PBE0-D3(BJ)/SMD//B3LYP-D4 gives the Zn-O bond-breaking reaction between HCl and Zn(OH)(H2O)2-OSn(OH)3 in water (model cluster for oxides of In, Ga, Zn or Sn, including IGZO and ITO) (pathway with the new ligand coordinating to the metal first, 3 additional explicit waters, preformed etchant complex at 1 mol/L) (remark: this method missed its lab check; the change with temperature is unreliable; the metal has fewer neighbors than in many solids, so may react far more easily than its film; the metal may hold too few waters; ωB97M-V's barriers on metals are below measured ones; forms with a further bridge, which can be much lower, were left out) a lg(k/s⁻¹) per bond from Eyring theory at 80 °C and c(preassociated etchant) = 1 mol/L of 8.8. DLPNO-CCSD(T)/CBS//B3LYP-D4 plus ωB97M-V/SMD solvation gives the aqueous cleavage of the Si-N bond of Si(NH2)F2-NH2 (a cluster model of silicon nitride) by OH⁻ (3 further explicit waters, etchant at 1 mol/L, associative path) (remark: this method missed its lab check; the change with temperature is unreliable; ωB97M-V's Si-N barriers are far below those from measured etch rates) a log10 of the reaction rate per bond in 1/s from the Eyring equation at 80 °C with 1 M etchant of 4.7. ωB97M-V/C-PCM//B3LYP-D4 predicts that the aqueous cleavage of the Si-O bond of SiF3-OSi(CH3)3 (a cluster model of a silylated oxide or low-k film) by water (helped by H3PO4) (3 further explicit waters, etchant at 1 mol/L, associative path) (remark: this method missed its lab check; the change with temperature is unreliable) has a log10 of the reaction rate per bond in 1/s from the Eyring equation at 80 °C with 1 M etchant of 0.3 and a log10 of the reaction rate per bond in 1/s from the Eyring equation at 160 °C with 1 M etchant of 0.5. LC-ωPBE-D3(BJ)/SMD//B3LYP-D4 gives the aqueous cleavage of the Hf-O bond of Hf(OH)3-OY(OH)2(H2O) (a cluster model of doped or mixed HfO2) by F⁻ (1 M etchant, 3 more waters treated explicitly, bond from the metal to the incoming group forms first) (remark: this method missed its lab check; the change with temperature is unreliable; the metal has fewer neighbors than in many solids, so may react far more easily than its film; the metal may hold too few waters; ωB97M-V's barriers on metals are below measured ones; forms with a further bridge, which can be much lower, were left out) a log10 of the reaction rate per bond in 1/s from the Eyring equation at 80 °C with 1 M etchant of 4.2.